DFT results

Mg6S5Se in R3m; PET-OMAD-S (machine-learned potential); elastic constant C44: 14.30 GPa; Poisson's ratio (Hill average): 0.363; longitudinal speed of sound in a polycrystal: 5.726 km/s; transverse speed of sound in a polycrystal: 2.655 km/s; elastic Debye temperature: 312.5 K
Pd2Fe5Mn in I4/mmm; PET-OMat-S (machine-learned potential); elastic constant C44: 61.53 GPa; Poisson's ratio (Hill average): 0.357; longitudinal speed of sound in a polycrystal: 3.757 km/s; transverse speed of sound in a polycrystal: 1.771 km/s; elastic Debye temperature: 252.2 K
Fe8Ti3Mg in R3m; MACE-MPA-0 (machine-learned potential); elastic constant C44: 68.33 GPa; Poisson's ratio (Hill average): 0.289; longitudinal speed of sound in a polycrystal: 6.247 km/s; transverse speed of sound in a polycrystal: 3.404 km/s; elastic Debye temperature: 479.2 K
LaSrPSe in R3m; MACE-MPA-0+D3(BJ) (machine-learned potential); elastic constant C44: 43.26 GPa; Poisson's ratio (Hill average): 0.241; longitudinal speed of sound in a polycrystal: 4.604 km/s; transverse speed of sound in a polycrystal: 2.688 km/s; elastic Debye temperature: 290.1 K
CaRh5 in P6/mmm; PET-OMat-S (machine-learned potential); elastic constant C44: 51.76 GPa; Poisson's ratio (Hill average): 0.318; longitudinal speed of sound in a polycrystal: 5.168 km/s; transverse speed of sound in a polycrystal: 2.670 km/s; elastic Debye temperature: 344.9 K
BaAuZn2Ge in I4mm; MACE-MPA-0 (machine-learned potential); elastic constant C44: 31.90 GPa; Poisson's ratio (Hill average): 0.327; longitudinal speed of sound in a polycrystal: 3.360 km/s; transverse speed of sound in a polycrystal: 1.704 km/s; elastic Debye temperature: 201.0 K
RhCs2I5 in P4/mmm; SevenNet-0 (machine-learned potential); elastic constant C44: 3.34 GPa; Poisson's ratio (Hill average): 0.276; longitudinal speed of sound in a polycrystal: 1.543 km/s; transverse speed of sound in a polycrystal: 0.859 km/s; elastic Debye temperature: 77.85 K
CoRu3Nb2 in R-3m; MACE-MPA-0 (machine-learned potential); elastic constant C44: 46.22 GPa; Poisson's ratio (Hill average): 0.397; longitudinal speed of sound in a polycrystal: 5.439 km/s; transverse speed of sound in a polycrystal: 2.245 km/s; elastic Debye temperature: 308.3 K
TaRu3 in Pm-3m; HISS; elastic constant C44: 201.1 GPa; Poisson's ratio (Hill average): 0.329; longitudinal speed of sound in a polycrystal: 5.917 km/s; transverse speed of sound in a polycrystal: 2.984 km/s; elastic Debye temperature: 411.9 K
CdCuPdLa in R3m; PET-OMat-S (machine-learned potential); elastic constant C44: 24.58 GPa; Poisson's ratio (Hill average): 0.346; longitudinal speed of sound in a polycrystal: 3.466 km/s; transverse speed of sound in a polycrystal: 1.683 km/s; elastic Debye temperature: 201.3 K
Ca2PbNP in P4/mmm; SevenNet-l3i5 (machine-learned potential); elastic constant C44: 16.48 GPa; Poisson's ratio (Hill average): 0.287; longitudinal speed of sound in a polycrystal: 4.318 km/s; transverse speed of sound in a polycrystal: 2.362 km/s; elastic Debye temperature: 279.8 K
FeNi9Cu2 in P4/mmm; PET-OMat-S (machine-learned potential); elastic constant C44: 124.4 GPa; Poisson's ratio (Hill average): 0.303; longitudinal speed of sound in a polycrystal: 5.806 km/s; transverse speed of sound in a polycrystal: 3.088 km/s; elastic Debye temperature: 462.3 K
RuCuAl2 in P4/mmm; PET-OMat-S (machine-learned potential); elastic constant C44: 99.36 GPa; Poisson's ratio (Hill average): 0.263; longitudinal speed of sound in a polycrystal: 6.309 km/s; transverse speed of sound in a polycrystal: 3.576 km/s; elastic Debye temperature: 498.2 K
In2SnP in P63/mmc; MACE-MPA-0 (machine-learned potential); elastic constant C44: 16.46 GPa; Poisson's ratio (Hill average): 0.355; longitudinal speed of sound in a polycrystal: 3.271 km/s; transverse speed of sound in a polycrystal: 1.549 km/s; elastic Debye temperature: 176.6 K
Ag3Cs3As2 in R-3m; MACE-MPA-0 (machine-learned potential); elastic constant C44: 9.57 GPa; Poisson's ratio (Hill average): 0.302; longitudinal speed of sound in a polycrystal: 2.463 km/s; transverse speed of sound in a polycrystal: 1.312 km/s; elastic Debye temperature: 133.6 K
YRu2Hg3 in P6/mmm, on the lattice of YRu2Zn3; PET-OMat-S (machine-learned potential); elastic constant C44: 115.3 GPa; Poisson's ratio (Hill average): 0.371; longitudinal speed of sound in a polycrystal: 5.378 km/s; transverse speed of sound in a polycrystal: 2.432 km/s; elastic Debye temperature: 318.3 K